Calculated properties

Formula & Space group & System & Theory & Result \\
\hline
Ni4GeSi3 & No. 4 & - & optB88-vdW & ΔEf -0.4 eV/atom \\
BaLaCo2O6 & No. 123 & ferromagnetic & LDA+U & mean density of states in a window of roughly ±0.2 eV centred on EF 0.286 states/eV per atom; electron spin polarization in an energy window around EF -20.06 % \\